DFT results

TaTiIr10 in Pmmm, +1% biaxial strain in the (001) plane; r2SCAN; lattice constant a 3.908 Å; lattice constant b 3.914 Å; lattice constant c 11.54 Å; density 20.23 g/cm³; mean distance to the nearest neighbour 2.714 Å; shortest distance from Ti to its first shell of neighbours 2.696 Å
M'-lutetium tantalate in P2/c, no. 13, (010) in-plane biaxial strain of -0.75%; PBEsol; hole mass (harmonic mean over directions) 1.983 m_e; median energy of the optical transitions 8.515 eV; energy relative to the unstrained cell 1.637 meV/atom; mean in-plane stress, positive in tension -2.740 GPa
RuCo2IrRh2Al6 in Pmm2; HSEsol; theoretical band gap 0.00 eV
ordered Rb$_{1.5}$K$_{0.5}$ZnPb in Pm, no. 6, (001) in-plane biaxial strain of -1.5%; HSE06; theoretical band gap 0.54 eV